Computed values

otherwise H-terminated Si(001)-2×1, band of the Si-H stretch of SiH2 bonded to C and Cl (2 modes per cell) at the reacting site after the step SiH2Cl2(g) → SiH2Cl* + Cl* (at the two atoms of one dimer (bare Si and bare C)), in-plane cell area of 2.4 nm²; DFT-PBEsol (remark: the product may have lower forms); mean harmonic wavenumber weighted by IR intensity: 2095 cm⁻¹
amorphous SiO2 with 4.1 OH/nm², band of the O-H stretch of hydrogen-bonded OH bonded to Si (the higher in wavenumber of 2 such; one mode per cell) at the reacting site before the step O-H* + O-SiCl3* → (O)2SiCl2* + HCl (earlier: SiCl4 binds at O-H and loses Cl as HCl), in-plane cell area of 1.5 nm²; rev-vdW-DF2 (remark: such values missed their lab check in r2SCAN+rVV10; one small patch, and a learned potential made the glass); wave number (harmonic): 3590 cm⁻¹